formula  space group  case  method  remark  result
Sn5Ge  Cm  +2.4% biaxial strain in the (010) plane  TPSS  -  density of states within about 0.4 eV of the Fermi energy 0.117 states/eV per atom
TiTaNbRu₃  Pmm2  at 4 GPa  r²SCAN  -  density of states within about 0.4 eV of the Fermi energy 0.733 states/eV per atom
W2SeO9  P4/mmm  -  GGA-PBEsol  doubtful: the average over energy may be far from the value at the Fermi level itself, and can even change the other way  density of states within about 0.4 eV of the Fermi energy 0.322 states/eV per atom
HfTi₂VO₈  Pmmm  uniaxial strain ∥ [001]: -3%  GGA-PBE  -  density of states within about 0.4 eV of the Fermi energy 0.202 states/eV per atom; degree of spin polarisation around EF 95.43 %; highest spin magnetic moment among all atomic sites 1.133 μ_B
NbW₃Se₅Te₃  Cm  -  r²SCAN+rVV10  doubtful  density of states within about 0.4 eV of the Fermi energy 0.296 states/eV per atom
Bi-I  -  -  r²SCAN  doubtful  density of states within about 0.4 eV of the Fermi energy 0.132 states/eV per atom
W2MoTaS8  P-6m2  -  rev-vdW-DF2  doubtful  density of states within about 0.4 eV of the Fermi energy 0.173 states/eV per atom
FeCoPt₂  Cmmm  -  GGA-PBEsol  -  density of states within about 0.4 eV of the Fermi energy 0.988 states/eV per atom; degree of spin polarisation around EF -47.10 %; highest spin magnetic moment among all atomic sites 2.960 μ_B
CdSn₂O₃  P4/nmm  -  DFT-LDA  -  density of states within about 0.4 eV of the Fermi energy 0.205 states/eV per atom
GeBiGa3Te7  P3m1  on the lattice of GeBiSb3Te7  r²SCAN+rVV10  -  density of states within about 0.4 eV of the Fermi energy 0.404 states/eV per atom
HfNb3Si2C6  P3m1  -  SCAN  -  density of states within about 0.4 eV of the Fermi energy 0.247 states/eV per atom
W2MoReS8  P3m1  +2.4% uniaxial strain along [11-20]  GGA-PBE  -  density of states within about 0.4 eV of the Fermi energy 0.255 states/eV per atom
Hf₄SSe₆Te  P3m1  -  GGA-PBE  -  density of states within about 0.4 eV of the Fermi energy 0.128 states/eV per atom
Ru₃NiSi₈  R3̄m  keeping the Co₃NiSi₈ lattice  GGA-PBEsol  -  density of states within about 0.4 eV of the Fermi energy 0.403 states/eV per atom
LiSrLaNb₃O₉  P3m1  keeping the LiSrLaTi₃O₉ lattice  GGA-PBE  -  density of states within about 0.4 eV of the Fermi energy 0.230 states/eV per atom
W₂V₂SeTe₇  P3m1  keeping the W₂Mo₂SeTe₇ lattice  GGA-PBEsol  -  density of states within about 0.4 eV of the Fermi energy 0.348 states/eV per atom; degree of spin polarisation around EF -18.80 %; highest spin magnetic moment among all atomic sites 0.803 μ_B